DFT results

α-cristobalite SiO2(101) with 4.9 Si-CH3 per nm², band of the umbrella of CH3 bonded to Si (8 modes per cell), 1.6 nm² cell by PBEsol (remark: such values missed their lab check in r2SCAN+rVV10) → harmonic vibrational frequency (intensity-weighted average) 1224 cm^-1